DFT results

Crystal & Case & Method & Remark & Result \\
\hline
gas-phase reaction Fe(hfac)3 → Fe(hfac)2 + hfac & hfac: hexafluoroacetylacetonato & a collision-limit estimate on ωB97M-V//PBE0-D3(BJ) & not checked against measurements; a ground state's spin is unsure & log10 of an upper bound on the high-pressure rate constant in s⁻¹ (200 °C) -3.1; log10 of an upper bound on the high-pressure rate constant in s⁻¹ (300 °C) 1.2; log10 of an upper bound on the high-pressure rate constant in s⁻¹ (400 °C) 4.1 \\
the gas-phase reaction SiF3(NEt2) → SiF3 + NEt2 & - & a collision-limit estimate on ωB97M-V//PBE0-D3(BJ) & not checked against measurements & log10 of an upper bound on the high-pressure rate constant in s⁻¹ (200 °C) -29.5; log10 of an upper bound on the high-pressure rate constant in s⁻¹ (300 °C) -21.0; log10 of an upper bound on the high-pressure rate constant in s⁻¹ (400 °C) -15.0 \\
the gas-phase reaction AlCl2(OtBu) → AlCl(OtBu) + Cl & - & a collision-limit estimate on CCSD(T)//PBE0-D3(BJ) & not checked against measurements & log10 of an upper bound on the high-pressure rate constant in s⁻¹ (200 °C) -36.6; log10 of an upper bound on the high-pressure rate constant in s⁻¹ (300 °C) -27.3; log10 of an upper bound on the high-pressure rate constant in s⁻¹ (400 °C) -20.7 \\
the gas-phase reaction Ga(dmap)3 → Ga(dmap)2 + dmap & dmap: 1-dimethylamino-2-propoxo & a collision-limit estimate on ωB97M-V//PBE0-D3(BJ) & not checked against measurements & log10 of an upper bound on the high-pressure rate constant in s⁻¹ (200 °C) -22.9; log10 of an upper bound on the high-pressure rate constant in s⁻¹ (300 °C) -15.1; log10 of an upper bound on the high-pressure rate constant in s⁻¹ (400 °C) -9.6 \\
gas-phase reaction AlCl(OH)2 → AlCl(OH) + OH & - & a collision-limit estimate on ωB97M(2)//PBE0-D3(BJ) & not checked against measurements & log10 of an upper bound on the high-pressure rate constant in s⁻¹ (200 °C) -40.6; log10 of an upper bound on the high-pressure rate constant in s⁻¹ (300 °C) -30.4; log10 of an upper bound on the high-pressure rate constant in s⁻¹ (400 °C) -23.3 \\
gas-phase reaction GeHI3 → GeI3 + H & - & a collision-limit estimate on r2SCAN-D4//PBE0-D3(BJ) & not checked against measurements & log10 of an upper bound on the high-pressure rate constant in s⁻¹ (200 °C) -13.4; log10 of an upper bound on the high-pressure rate constant in s⁻¹ (300 °C) -8.1; log10 of an upper bound on the high-pressure rate constant in s⁻¹ (400 °C) -4.4 \\
the gas-phase reaction YHCl2 → YCl2 + H & - & a collision-limit estimate on ωB97M-V//PBE0-D3(BJ) & not checked against measurements & log10 of an upper bound on the high-pressure rate constant in s⁻¹ (200 °C) -17.4; log10 of an upper bound on the high-pressure rate constant in s⁻¹ (300 °C) -11.6; log10 of an upper bound on the high-pressure rate constant in s⁻¹ (400 °C) -7.5 \\
gas-phase reaction AlMe2(NHMe) → AlMe2 + NHMe & - & a collision-limit estimate on ωB97M-V//PBE0-D3(BJ) & not checked against measurements & log10 of an upper bound on the high-pressure rate constant in s⁻¹ (200 °C) -28.9; log10 of an upper bound on the high-pressure rate constant in s⁻¹ (300 °C) -20.6; log10 of an upper bound on the high-pressure rate constant in s⁻¹ (400 °C) -14.8 \\
gas-phase reaction [CuF]2 → 2 CuF & - & a collision-limit estimate on ωB97M-V//PBE0-D3(BJ) & not checked against measurements; unsure, as CCSD(T) disagrees & log10 of an upper bound on the high-pressure rate constant in s⁻¹ (200 °C) -2.4; log10 of an upper bound on the high-pressure rate constant in s⁻¹ (300 °C) 0.8; log10 of an upper bound on the high-pressure rate constant in s⁻¹ (400 °C) 3.0 \\
gas-phase reaction Ca(NMe2)2 → Ca(NMe2) + NMe2 & - & a collision-limit estimate on CCSD(T)//PBE0-D3(BJ) & not checked against measurements & log10 of an upper bound on the high-pressure rate constant in s⁻¹ (200 °C) -10.1; log10 of an upper bound on the high-pressure rate constant in s⁻¹ (300 °C) -5.0; log10 of an upper bound on the high-pressure rate constant in s⁻¹ (400 °C) -1.5 \\
gas-phase reaction LaCl2(NH2) → LaCl2 + NH2 & - & a collision-limit estimate on PBE0-D3(BJ) & not checked against measurements & log10 of an upper bound on the high-pressure rate constant in s⁻¹ (200 °C) -27.2; log10 of an upper bound on the high-pressure rate constant in s⁻¹ (300 °C) -19.4; log10 of an upper bound on the high-pressure rate constant in s⁻¹ (400 °C) -13.9 \\
gas-phase reaction SiH3(OH) → SiH2(OH) + H & - & a collision-limit estimate on r2SCAN-D4//PBE0-D3(BJ) & not checked against measurements & log10 of an upper bound on the high-pressure rate constant in s⁻¹ (200 °C) -23.6; log10 of an upper bound on the high-pressure rate constant in s⁻¹ (300 °C) -16.5; log10 of an upper bound on the high-pressure rate constant in s⁻¹ (400 °C) -11.5 \\
gas-phase reaction Sn(CH2SiMe3)Cl3 → SnCl3 + CH2SiMe3 & - & a collision-limit estimate on r2SCAN-D4//PBE0-D3(BJ) & not checked against measurements & log10 of an upper bound on the high-pressure rate constant in s⁻¹ (200 °C) -8.8; log10 of an upper bound on the high-pressure rate constant in s⁻¹ (300 °C) -3.7; log10 of an upper bound on the high-pressure rate constant in s⁻¹ (400 °C) -0.1 \\
gas-phase reaction MoO2Cl2(NCMe) → MoO2Cl2 + MeCN & NCMe: acetonitrile & a collision-limit estimate on ωB97M(2)//PBE0-D3(BJ) & not checked against measurements & log10 of an upper bound on the high-pressure rate constant in s⁻¹ (200 °C) 12.9 \\
the gas-phase reaction [GaCl2(SMe)]2 → 2 GaCl2(SMe) & - & a collision-limit estimate on r2SCAN-D4//PBE0-D3(BJ) & not checked against measurements & log10 of an upper bound on the high-pressure rate constant in s⁻¹ (200 °C) 2.6; log10 of an upper bound on the high-pressure rate constant in s⁻¹ (300 °C) 5.6; log10 of an upper bound on the high-pressure rate constant in s⁻¹ (400 °C) 7.7 \\
the gas-phase reaction AlF2 → AlF + F & - & a collision-limit estimate on r2SCAN-D4//PBE0-D3(BJ) & not checked against measurements & log10 of an upper bound on the high-pressure rate constant in s⁻¹ (200 °C) -35.8; log10 of an upper bound on the high-pressure rate constant in s⁻¹ (300 °C) -26.8; log10 of an upper bound on the high-pressure rate constant in s⁻¹ (400 °C) -20.5 \\